Crystal & Space group & Functional & Calculated DD-RSH-CAM direct–fundamental gap difference E$_{g}$,dir − E$_{g}$ [eV] \\
\hline
Ag$_{2}$MgI$_{4}$ & I-42m & DD-RSH-CAM with spin-orbit coupling & 0.00 \\
BeGa2S4 & I-42m & DD-RSH-CAM with spin-orbit coupling & 0.00 \\